Calculated properties

Crystal  Space group  System  Method  Result
orthorhombic ZrTiCu intermetallic  Cmmm  -  r2SCAN  lowest q = 0 optical phonon frequency ν_opt (minus sign if imaginary) 69.19 cm^-1
tetragonal CoPt2Pd intermetallic  P4/mmm  moments alternating up-down-up-down  r2SCAN  net spin moment 0.00 μB per atom
orthorhombic Ti3IrPd2Ge2Si  Amm2  -  WC  density of electronic states g(E) within roughly 0.2 eV on either side of the Fermi level 0.756 states/eV per atom
La2PdCdSb2O2  P-4m2  -  MACE-MPA-0 (machine-learned potential)  lowest q = 0 optical phonon frequency ν_opt (minus sign if imaginary) 53.08 cm^-1
monoclinic Ge7S5Se2  C2/m  -  r2SCAN  volume per atom 20.5 A^3/atom
cubic potassium boride (KB6)  Pm-3m  -  HSE06  νH 0.178; isotropic aggregate VP 11.27 km/s; transverse elastic wave velocity in the polycrystal 7.051 km/s; elastic-constant Debye temperature TD 1051 K
tetragonal Al5WCo4 intermetallic  P4/mmm  -  PBEsol  density of electronic states g(E) within roughly 0.2 eV on either side of the Fermi level 0.543 states/eV per atom; Voigt–Reuss–Hill shear modulus 85.59 GPa; Young's modulus E in the Hill approximation 223.7 GPa; elastic tensor component C11 347.4 GPa; elastic tensor component C12 87.78 GPa; elastic tensor component C13 173.9 GPa
orthorhombic Cu2ZnSiTe4  Aem2  -  PBE0  onset of the high-absorption region (α ≥ 10/μm) 2.510 eV; R(589 nm) 30.62 %; refractive index at 589 nm 3.476; imaginary part of the refractive index at 589 nm 0.085; refractive index at 193 nm 2.666; imaginary part of the refractive index at 193 nm 2.075
monoclinic Sr2Ni6Sn intermetallic  C2/m  +1% uniaxial deformation along [100]  r2SCAN  volume per atom 16.8 A^3/atom
rhombohedral potassium sodium yttrium chloride (KNa2YCl6)  R3  (0001) biaxial strain, ε = -3%  MACE-MPA-0 (machine-learned potential)  strain energy 4.947 meV atom⁻¹; mean in-plane stress (negative in compression) -0.909 GPa
orthorhombic TaNbBiO7F  Amm2  -  SevenNet-l3i5 (machine-learned potential)  formation energy -2.08 eV atom⁻¹
orthorhombic Cu3Co4Ni5 intermetallic  Pmm2  at 5 GPa  PBEsol  volume per atom 10.4 A^3/atom